Mg + Re system (two neutral atoms in free space), lowest electronic state located, positive if the negative end points away from Re
functional: scalar-relativistic r2SCAN
dipole moment function μ(R) at R = 0.25 Å: 2.00 D
dipole moment function μ(R) at R = 0.3 Å: 0.84 D
dipole moment function μ(R) at R = 0.35 Å: 0.56 D
dipole moment function μ(R) at R = 0.4 Å: -0.19 D
dipole moment function μ(R) at R = 0.45 Å: 2.77 D
dipole moment function μ(R) at R = 0.5 Å: -0.04 D

gaseous CaH, name: calcium monohydride
functional: ωB97M-V without VV10//ωB97X-D3(BJ)
dipole moment μ: 2.69 D

gaseous Sn(NH2)4, name: tetraamidotin
functional: ωB97M-V without VV10//ωB97X-D3(BJ)
dipole moment μ: 0.00 D

gaseous Ge(tBu)Cl3, name: (tert-butyl)trichlorogermane
functional: ωB97M-V without VV10//ωB97X-D3(BJ)
dipole moment μ: 3.23 D

Li + Cd system (two neutral atoms in free space), lowest electronic state located, positive if the negative end points away from Cd
functional: scalar-relativistic r2SCAN
dipole moment function μ(R) at R = 0.35 Å: -1.13 D
dipole moment function μ(R) at R = 0.4 Å: -1.21 D
dipole moment function μ(R) at R = 0.45 Å: -1.33 D
dipole moment function μ(R) at R = 0.5 Å: -1.51 D
dipole moment function μ(R) at R = 0.6 Å: -2.27 D
dipole moment function μ(R) at R = 0.7 Å: -3.48 D

gaseous NiCl2(PMe3)2
functional: PBE0-D3(BJ)
remark: a ground state's spin is unsure
μ: 0.01 D
ε_HOMO: -6.33 eV
calculated frontier orbital energy gap: 5.07 eV
vibrational zero-point energy: 611.5 kJ/mol
S° at T = 298 K: 575 J/(mol K)
harmonic wavenumber of the strongest infrared band: 966 cm^-1

In + Ir system (two neutral atoms in free space), lowest electronic state located, positive if the negative end points away from Ir
functional: scalar-relativistic r2SCAN
dipole moment function μ(R) at R = 0.9 Å: 0.96 D
dipole moment function μ(R) at R = 1 Å: 1.92 D
dipole moment function μ(R) at R = 1.1 Å: 1.82 D
dipole moment function μ(R) at R = 1.2 Å: 1.37 D
dipole moment function μ(R) at R = 1.3 Å: 0.96 D
dipole moment function μ(R) at R = 1.4 Å: 0.47 D

P + In system (two neutral atoms in free space), lowest electronic state located, positive if the negative end points away from In
functional: scalar-relativistic r2SCAN
dipole moment function μ(R) at R = 0.25 Å: -1.75 D
dipole moment function μ(R) at R = 0.3 Å: -1.13 D
dipole moment function μ(R) at R = 0.35 Å: -1.67 D
dipole moment function μ(R) at R = 0.4 Å: -1.64 D
dipole moment function μ(R) at R = 0.45 Å: -0.39 D
dipole moment function μ(R) at R = 0.5 Å: 0.67 D

gaseous Mg(acac)2(py), acac: acetylacetonato, py: pyridine
functional: PBE0-D3(BJ)
μ: 4.06 D
ε_HOMO: -6.08 eV
calculated frontier orbital energy gap: 4.61 eV
vibrational zero-point energy: 832.8 kJ/mol
S° at T = 298 K: 671 J/(mol K)
harmonic wavenumber of the strongest infrared band: 1666 cm^-1

gaseous Ga2(C7H17N2)2H4 (C7H17N2 has SMILES CN(C)CC(C)(C)C[NH-]), from the crystal with space group P21/c, 2 formula units per primitive cell
functional: rev-vdW-DF2
μ: 0.00 D
average Ga–N bond length: 2.015 Å

gaseous SnF4(NHMe2), name: (dimethylamine)tetrafluorotin
functional: ωB97M-V without VV10//ωB97X-D3(BJ)
dipole moment μ: 7.28 D

an isolated pair of neutral Ga and Se atoms, lowest electronic state found, positive if the Se end is positive
functional: scalar-relativistic r2SCAN
dipole moment function μ(R) at R = 0.6 Å: 0.82 D
dipole moment function μ(R) at R = 0.7 Å: 0.35 D
dipole moment function μ(R) at R = 0.8 Å: 0.53 D
dipole moment function μ(R) at R = 0.9 Å: 0.80 D
dipole moment function μ(R) at R = 1 Å: 0.74 D
dipole moment function μ(R) at R = 1.1 Å: 0.50 D

gaseous AlH2(Me-amd), Me-amd: N,N'-dimethylacetamidinate
functional: ωB97X-D3(BJ)
μ: 4.77 D

Pd + Au system (two neutral atoms in free space), lowest electronic state located, positive if the negative end points away from Au
functional: scalar-relativistic r2SCAN
dipole moment function μ(R) at R = 0.9 Å: -0.54 D
dipole moment function μ(R) at R = 1 Å: 1.48 D
dipole moment function μ(R) at R = 1.1 Å: -0.51 D
dipole moment function μ(R) at R = 1.2 Å: -0.24 D
dipole moment function μ(R) at R = 1.3 Å: -0.39 D
dipole moment function μ(R) at R = 1.4 Å: -0.23 D

gaseous [BCl2(OH)]2
functional: PBE0-D3(BJ)
μ: 1.99 D
ε_HOMO: -9.15 eV
calculated frontier orbital energy gap: 8.19 eV
vibrational zero-point energy: 116.9 kJ/mol
S° at T = 298 K: 441 J/(mol K)
harmonic wavenumber of the strongest infrared band: 3650 cm^-1

gaseous AlMeCl2(NH2Me)
functional: PBE0-D3(BJ)
μ: 6.17 D
ε_HOMO: -7.91 eV
calculated frontier orbital energy gap: 7.10 eV
vibrational zero-point energy: 281.5 kJ/mol
S° at T = 298 K: 417 J/(mol K)
harmonic wavenumber of the strongest infrared band: 711 cm^-1